Simulation summary

IGZO (space group P2/m, monoclinic), missing Zn atom complexed with a W-on-In substitution (V_{Zn}–W_{In}), Ga and Zn ordered in rows, charge 0, spin 1/2, on the In site with 6 O at a mean 2.19 Å, about C1 symmetry, nucleus: In with 6 O at 2.15 to 2.23 Å, 3.34 Å from the atom with the most spin; DD-PBE0 on HSE06 geometries (remark: sensitive to the k-mesh; the isotropic part lacks core polarization); ¹¹⁵In isotropic hyperfine constant 406 MHz; ¹¹⁵In anisotropic HF coupling A_aniso (A∥ = A_iso + 2A_aniso) 4.63 MHz
unsupported 6-cation-layer (001) slab cleaved from ferroelectric o-Hf0.5Zr0.5O2 (Pca21), polar axis ∥ c, Hf–Zr alternating planes, -3% biaxial strain, 1(OH⁻ on +P face + H⁺ on −P face) per 25 Å²; r²SCAN+rVV10 (remark: not checked against measurements; rough, as the bare film leaves this phase); H2O uptake energy of the bare film, normalised to the number of charge pairs placed on its faces (negative if favourable) -0.463 eV
initially bare tetragonal SrTiO3(001), SrO-ended, after replacing 5.0 O per nm² by 2 Br each, 1.21 nm² cell; r²SCAN+rVV10 (remark: a rebuilt layer, which a real surface needn't reach; from a provisional projection); mean Br-Ti ICOHP (added Br bonded to 3 Sr and 1 Ti, with at least one of those over 0.6 Å above it) -1.38 eV; mean Br-Ti bond order ICOBI (added Br bonded to 3 Sr and 1 Ti, with at least one of those over 0.6 Å above it) 0.22; mean Br-Sr ICOHP (added Br bonded to 3 Sr and 1 Ti, with at least one of those over 0.6 Å above it) -0.85 eV; mean Br-Sr bond order ICOBI (added Br bonded to 3 Sr and 1 Ti, with at least one of those over 0.6 Å above it) 0.12
bare Al(111), ordered monolayer of the thiol C6H6S (R-SH → RS* + ½ H2, R = phenyl), 3.63 molecules per nm², 1 per cell; BEEF-vdW on rev-vdW-DF2 geometries (remark: not checked against measurements; a thicker slab binds a little more weakly); per-molecule reaction energy ΔE_r (from the uncoated surface and gaseous reactant, ΔE_r < 0 favorable) -1.17 eV
non-crystalline In-Zn oxide of metal composition In:Zn = 1:2, O atom (bonded to 2 In and 2 Zn; to 2 In and 1 Zn without the defect; 2.81 Å from the defect) at interstitial H (charge -1; as H on metal; nearest metals In at 1.9 Å, In at 2.0 Å, Zn at 2.8 Å, In at 2.9 Å and Zn at 3.1 Å); HSE06 on r²SCAN geometries (remark: such values missed their lab check; a learned potential made the glass; usually not the lowest form at this charge); ¹⁷O quadrupole coupling constant (C_Q) -1.17 MHz
monoclinic-phase HfO2(-111) without adsorbates, one impact of a neutral 50 eV Xe atom, normal incidence, aimed 0.1 Å from the highest Hf atom, on a line passing 1.69 Å from O at the top and 0.10 Å from Hf 0.9 Å below the top, slab at 0 K, depth measured below the host's highest atom, negative above it; r²SCAN molecular dynamics (remark: one trajectory, not a mean); change in potential energy ΔU at t = 460.1 fs 16.65 eV
zincblende gallium antimonide (space group F-43m, cubic), Mg at an interstitial site (Mg_{i}), charge state +2, free-carrier scattering neglected, defect concentration 1 × 10²⁰ cm⁻³; r²SCAN + T-matrix and Boltzmann transport (remark: this method missed its lab check on dopants that give free carriers; the defect's scattering is probably a little low); mean phonon-defect scattering rate at 0.5 THz (force-constant perturbation only) 0.0068 ns⁻¹; mean phonon-defect scattering rate at 1 THz (force-constant perturbation only) 0.22 ns⁻¹; mean phonon-defect scattering rate at 1.5 THz (force-constant perturbation only) 9.6 ns⁻¹; mean phonon-defect scattering rate at 2 THz (force-constant perturbation only) 37 ns⁻¹; mean phonon-defect scattering rate at 3 THz (force-constant perturbation only) 21 ns⁻¹
amorphous indium gallium zinc oxide with an atomic ratio of In:Ga:Zn = 5:1:6, O atom (bonded to 2 In and 1 Zn; 3.68 Å from the defect) at an O vacancy holding one H (charge +1; as H on metal; the missing O was bonded to 3 In and 1 Zn; nearest metals Zn at 2.0 Å, In at 2.3 Å, In at 2.4 Å, In at 2.8 Å and In at 2.8 Å); HSE06 on r²SCAN geometries (remark: such values missed their lab check; a learned potential made the glass); ¹⁷O quadrupole coupling constant (C_Q) 5.71 MHz
reaction of adsorbed H2 with adsorbed I to give adsorbed HI and adsorbed H on Mo(110) pre-covered with 6.2 I atoms per nm², 1.12 nm² surface supercell; RPBE//rev-vdW-DF2 (remark: not checked against measurements); reaction energy with each species adsorbed separately 1.04 eV
BAs (space group F-43m), under a constant hydrostatic tension of 2 GPa, in tension along [111], other stresses relaxed, stress and strain counted from the hydrostatic state; r²SCAN; length of the most stretched B–As bond at 0% tensile strain 2.083 Å; length of the most stretched B–As bond at 1% tensile strain 2.099 Å; length of the most stretched B–As bond at 2.5% tensile strain 2.126 Å; length of the most stretched B–As bond at 5% tensile strain 2.174 Å; length of the most stretched B–As bond at 7.5% tensile strain 2.229 Å; length of the most stretched B–As bond at 10% tensile strain 2.290 Å
Ta(110) with 0.8 F/nm² on the terrace, etch step *TaOF + *F → TaOF2(g) (the Ta is an adatom, and takes F from the terrace), surface unit cell of 1.23 nm²; RPBE//r²SCAN+rVV10 (remark: not checked against measurements; the open-shell product is less sure); desorption energy of the gaseous product from its lowest adsorbed form found 3.24 eV
hcp titanium, V_{Ti}-mediated Ni_{Ti} diffusion, path: the lowest for long-range travel within one plane; RPBE (remark: a rival form or path lies close; the same calculation in PBEsol missed its lab check); volume of migration, defined as +∂E_m/∂p 3.1 Å3; dE_m/dε for in-plane biaxial strain, (001) plane (ε > 0 in tension) -40 meV/%; min. dE_m/dε over orientations (uniaxial stress ∥ [100], tensile ε > 0) -26 meV/%; max. dE_m/dε over orientations (uniaxial stress ∥ [100], tensile ε > 0) 16 meV/%